Within DD-PBE0, V_O in low-density a-InGaZnO4 (5.53 g/cm³) (Δμ = 0 relative to ½O2, EF = CBM, sample 3 with 168 atoms) (remark: a learned potential made the glass; not checked against measurements) is found to have a formation energy at the most stable site (charge +2) of 3.49 eV and a formation energy at the most stable site (charge 0) of 2.62 eV. the reaction TiI4* + Al* → TiI3* + AlI* on Al-terminated γ-TiAl(110) was studied in rev-vdW-DF2 (remark: this method missed its lab check; an adsorbed state has a lower form, perhaps behind a barrier; DFT didn't follow the whole path), where its activation barrier from the separately adsorbed reactants equals 0.08 eV.